Simulation summary

[B2GP-PLYP-D3(BJ)//ωB97X-D3(BJ)] the gas-phase dissociative electron attachment e⁻ + HfCl(NMe2)2 → HfCl(NMe2)⁻ + NMe2 (remark: not checked against measurements): thermochemical threshold energy at 0 K = 3.38 eV